We ran TM on HfZr$_5$Si$_3$ (space group Amm2) and found that its calculated bandgap energy is 0.0 eV. We ran r2SCAN+SOC on YAgS2 (space group P-421m) and found that its calculated bandgap energy is 1.6 eV. We ran TASK on the (001) facet of Pd$_4$Cu$_5$ (space group Immm) (film thickness 10.6 Å) and found that its calculated bandgap energy is 0.0 eV. When the (100) facet of Pd$_3$Se$_2$ (space group Cmcm) (film thickness 5.4 Å) is calculated with SOGGA, the calculated bandgap energy is 0.0 eV. We ran HSE06 on the (11-20) surface of Ba6Pd2Zn (space group P-31m) (3.9 Å film) and found that its calculated bandgap energy is 0.0 eV. We ran HSE06 on the (100) surface of Au8Ag3 (space group C2/m) (13.2 Å film) and found that its calculated bandgap energy is 0.0 eV. When the (110) facet of SrAgBi (space group F-43m) (film thickness 10.0 Å) is calculated with HSE06, the calculated bandgap energy is 0.6 eV. When the (001) surface of YAu3 (space group Pmmn) (5.1 Å film) is calculated with r²SCAN, the calculated bandgap energy is 0.0 eV. We ran HISS on TeAsCl (space group P3m1) and found that its calculated bandgap energy is 1.9 eV. When K$_2$TaBr$_4$I$_2$ (space group I4/mmm) is calculated with r²SCAN, the calculated bandgap energy is 0.0 eV. When the (001) surface of Mg2GeO4 (space group Fddd) (13.5 Å film) is calculated with HISS, the calculated bandgap energy is 5.6 eV. Experimentally, Mg2GeO4 (spinel, Fd-3m) has an optical gap of 5.1 eV (film, spectroscopic ellipsometry). We ran BEEF-vdW on BaSrMgHgN (space group Pmmm) and found that its calculated bandgap energy is 0.0 eV. When SrMoF$_6$ (space group I4/m) is calculated with AM05, the calculated bandgap energy is 0.0 eV. When a slab cut parallel to the (010) plane of AgInTiS$_3$ (~8 Å thick, indexed on the ordered crystal's axes, outermost In replaced by Li) is calculated with HISS, the calculated bandgap energy is 1.2 eV. When Nb$_5$Te$_4$ (space group I4/m) is calculated with PBEsol, the calculated bandgap energy is 0.0 eV. When the (100) surface of Ga5P2As2Sb (space group C2) (13.4 Å film) is calculated with HSE06, the calculated bandgap energy is 1.5 eV. When the (010) facet of Sc$_3$Te$_2$S$_2$ (space group C2/m) (film thickness 9.4 Å) is calculated with PBEsol, the calculated bandgap energy is 0.0 eV. When the (100) surface of MgZr2Sn (space group I4/mmm) (8.6 Å film) is calculated with LDA, the calculated bandgap energy is 0.0 eV. We ran WC on BaMgO$_2$ (space group Pnma) and found that its calculated bandgap energy is 3.2 eV. When the (001) facet of PbAl$_2$TiO$_6$ (space group C2/c) (film thickness 8.3 Å) is calculated with HSEsol+SOC, the calculated bandgap energy is 3.5 eV. We ran LDA on the (11-20) surface of Cd2HgZn2Se5 (space group R3m) (8.3 Å film) and found that its calculated bandgap energy is 1.2 eV. When the (110) facet of TiTcCoSn (space group F-43m) (film thickness 8.7 Å) is calculated with TASK, the calculated bandgap energy is 0.0 eV. When an atomically thin sheet of ScOBr (space group Pmmn) (thickness of 3 layers) is calculated with LDA, the calculated bandgap energy is 3.1 eV. We ran PBEsol+DMFT on Rh$_3$ReAs$_4$ (space group Pm) and found that its calculated bandgap energy is 0.0 eV.